* tetragonal Al3MnTi4 [#123]: r2SCAN with spin–orbit coupling magnetocrystalline anisotropy K 0.0057 MJ/m³, magnetic anisotropy energy (MAE) 0.0015 meV per magnetic atom